First-principles data

Fe₆CoNi₃ (space group No. 38); PBEsol (remark: doubtful: the cell and its end members may not have kept one structure); E_mix (ref. Fe₃Co₂ and Fe₃Ni₂, both Fmmm) 19.56 meV atom⁻¹
In₂Ga₂AlN₅ (space group No. 44); PET-OMAD-S+D3(BJ) (machine-learned potential); incompressibility 166 GPa
LiBiTe2 (space group R-3m); PBEsol; calculated band gap 1.0 eV
LiAgHgSiSe3Te (space group P1); PET-OMat-S (machine-learned potential); E_form -0.4 eV atom⁻¹
ZrTaC₂ (space group No. 99), keeping the TiTaC₂ lattice; BEEF-vdW; mean density of states in a window of roughly ±0.4 eV centred on EF 0.256 states/eV per atom
Cr3Si-type Ta₃Pt; HSE06; mean density of states in a window of roughly ±0.2 eV centred on EF 0.914 states/eV per atom; Voigt–Reuss–Hill shear modulus 116.5 GPa; aggregate Young's modulus Y (VRH) 301.6 GPa; elastic stiffness c11 477.7 GPa; elastic stiffness c12 126.7 GPa; elastic stiffness c44 88.11 GPa
Rb₃Br₂Cl (space group No. 63); LDA (remark: doubtful: it includes the strain energy of another functional's geometry); E_form -2.0 eV atom⁻¹
H3SBr (space group R3m), +3% uniaxial strain along [1-100]; PBEsol+D4; cell volume per atom 14 Å³/atom